DFT results

We ran r²SCAN on a 2D sheet of Ga4S2SeTe (remark: doubtful) and found that its electron affinity (EA) is 3.63 eV.
When the (110) tetragonal CrRu2Zr surface in P4/mmm, #123 (d_slab = 4.5 Å) is calculated with GGA-PBE, the net magnetization is 0.51 μB/atom.
When neutral V(Na) in rhombohedral LiNaO6Ta2 in R3, #146 (simulation box of 40 atoms) is calculated with r²SCAN, the avg. 1NN radial relaxation around the defect (+ outward, − inward) is 0.034 angstrom and the maximum host-atom displacement is 0.289 angstrom.
We ran LDA on Ga substituting for Cd in Cd2AsP3 in C2 (1 in 8) (remark: doubtful: it includes the strain energy of another functional's geometry) and found that its substitutional energy is 0.30 eV.